Crystal; Space group; System; Method; Remark; Isotropic ¹¹⁹Sn hyperfine coupling a [MHz]; Axial ¹¹⁹Sn hyperfine coupling b (A∥ = a + 2b) [MHz]
rutile SnO2; P42/mnm; Ga on Sn's site next to Ta on Sn's site, charge +1, spin 1/2, about Cs symmetry, nucleus: Sn with 6 O at 2.05 to 2.09 Å, 4.73 Å from the atom with the most spin, mean of 2 alike; PBEsol on HSE06 geometries; the isotropic part lacks core polarization; 34.9; -0.27